Crystal; Symmetry; System; Functional; Remark; Result
Mn3CoNi8; P4/mmm; +3.38% shear strain between [001] and [100]; SevenNet-l3i5 (machine-learned potential); -; "strain energy 4.375 meV per atom; tangential stress 3.683 GPa"
BiSbSe3; -; two-dimensional crystal, +3% biaxial strain in its plane; PET-OMat-S (machine-learned potential); -; "strain energy 12.04 meV per atom; average in-plane stress (tensile positive) 2.059 N/m"
LaScSi2O7; C2; +2.4% biaxial strain in the (010) plane; PET-MAD-S 1.6+D3(BJ) (machine-learned potential); -; "strain energy 10.77 meV per atom; average in-plane normal stress (+ tensile, − compressive) 5.722 GPa"
HfZr2TiO8; C222; +3% biaxial strain in the (001) plane, other dimensions held; r2SCAN; -; "strain energy 27.44 meV per atom; average in-plane normal stress (+ tensile, − compressive) 10.72 GPa"
Fe3Co2Ni7; P-4m2; +2.4% biaxial strain in the (001) plane, other dimensions held; SevenNet-0 (machine-learned potential); -; "strain energy 14.55 meV per atom; average in-plane normal stress (+ tensile, − compressive) 8.555 GPa"
Na2HCl; R-3m; -1% biaxial strain in the (10-10) plane; PBEsol; -; "strain energy 0.824 meV per atom; average in-plane normal stress (+ tensile, − compressive) -0.462 GPa"
rhombohedral BTO; -; +1.6% uniaxial strain along [0001], other dimensions held; PBEsol; -; "strain energy 2.145 meV per atom; uniaxial normal stress (compression negative) 3.611 GPa"
wurtzite aluminum nitride; P6_3mc; -3% uniaxial strain along [11-20]; PBE+D3(BJ); doubtful: it includes the strain energy of another functional's geometry; strain energy 6.339 meV per atom
Al2SeS; P-6m2; +1.6% biaxial strain in the (0001) plane, other dimensions held; PET-OMat-S+D3(BJ) (machine-learned potential); -; "strain energy 4.526 meV per atom; average in-plane normal stress (+ tensile, − compressive) 1.906 GPa"
cubic BaMoO3; -; +3% biaxial strain in the (110) plane; MACE-MPA-0 (machine-learned potential); -; "strain energy 16.85 meV per atom; average in-plane normal stress (+ tensile, − compressive) 6.291 GPa"
rutile GeO2; P42/mnm; +1.5% biaxial strain in the (110) plane; rigid-ion Morse (force field); -; "strain energy 8.025 meV per atom; average in-plane normal stress (+ tensile, − compressive) 8.881 GPa"
InGaAlSb3; Imm2; -1% uniaxial strain along [001]; PBE+D3; -; "strain energy 0.470 meV per atom; uniaxial normal stress (compression negative) -0.464 GPa"
K2Na3Ag3Se4; Cm; +2% biaxial strain in the (001) plane, other dimensions held; PBE; -; "strain energy 3.212 meV per atom; average in-plane normal stress (+ tensile, − compressive) 0.942 GPa"
Cd5S4Se; R3m; +0.8% biaxial strain in the (10-10) plane; PBEsol; -; "strain energy 0.638 meV per atom; average in-plane normal stress (+ tensile, − compressive) 0.628 GPa"
beta-BaCu2S2; -; +2% uniaxial strain along [100]; PBEsol; -; "strain energy 2.657 meV per atom; uniaxial normal stress (compression negative) 2.405 GPa"
Pb2ZrNbO6; P4/mmm; -1.5% uniaxial strain along [001]; MACE-MPA-0 (machine-learned potential); -; "strain energy 2.269 meV per atom; uniaxial normal stress (compression negative) -3.456 GPa"
PbLaScO4; I4mm; +3% uniaxial strain along [001], other dimensions held; SevenNet-0 (machine-learned potential); -; "strain energy 3.627 meV per atom; uniaxial normal stress (compression negative) 2.341 GPa"
wurtzite indium nitride; -; +1.5% biaxial strain in the (0001) plane, other dimensions held; PBE+D3(BJ); -; "strain energy 6.140 meV per atom; average in-plane normal stress (+ tensile, − compressive) 3.957 GPa"
HfSnS2Se2; P3m1; -2.25% uniaxial strain along [11-20], other dimensions held; r²SCAN+D3(BJ); -; "strain energy 5.256 meV per atom; uniaxial normal stress (compression negative) -3.144 GPa"
IrNi3Si4; Pm; +2% biaxial strain in the (100) plane; MACE-MPA-0 (machine-learned potential); -; "strain energy 7.252 meV per atom; average in-plane normal stress (+ tensile, − compressive) 4.452 GPa"
MgZnO2; P-4m2; +3.6% shear strain between [110] and [001]; rigid-ion Morse (force field); -; "strain energy 3.013 meV per atom; tangential stress 2.269 GPa"
Li2AlGa2As; P3m1; +1.5% biaxial strain in the (10-10) plane; PET-OMat-S (machine-learned potential); -; "strain energy 2.205 meV per atom; average in-plane normal stress (+ tensile, − compressive) 1.264 GPa"
Hf2ZrNb2N5; Immm; +2.25% biaxial strain in the (001) plane; PET-OMAD-S (machine-learned potential); -; "strain energy 15.24 meV per atom; average in-plane normal stress (+ tensile, − compressive) 9.516 GPa"
SnSi2; Imm2; +1.12% shear strain between [010] and [001]; MACE-MPA-0 (machine-learned potential); -; "strain energy 0.378 meV per atom; tangential stress 0.432 GPa"